Calculated properties

When Pb4HfZr3O12 (I4mm, No. 107) is calculated with DFT-PBEsol (remark: doubtful: the cell and its end members may not have kept one structure), the energy of mixing from PbHfO3 and PbZrO3 in the P4mm structure is 0.561 meV/atom.